## GaVO₄ in I4̄, no. 82
HISS results
calculated band-gap energy: 5.84 eV

## In3AlP3Sb in Pmm2
HSE06 results
largest In–ligand distance in the first coordination shell: 2.777 Å

## WNiPd₃ in Cm, no. 8
SevenNet-0 (machine-learned potential) results
average volume per atom: 14.4 Å^3/atom

## LaTlS₂ in R3̄m, no. 166
PBEsol results
static k value: 22.4

## Mg3Ir2PdIn3 in P-62m
r2SCAN+SOC results
average volume per atom: 17.7 Å^3/atom

## ordered Sr₀.₅Ca₀.₅Te in R3̄m, no. 166
PBEsol results
remark: without LO-TO splitting
highest phonon wavenumber at q = 0 (without LO–TO splitting): 195 cm^-1

## ordered CdAlSi₀.₅Ge₀.₅N₃ in P1, no. 1
LMBJ results
calculated band-gap energy: 2.95 eV

## Na₂LiSb in P6₃/mmc, no. 194
r²SCAN results
calculated band-gap energy: 1.30 eV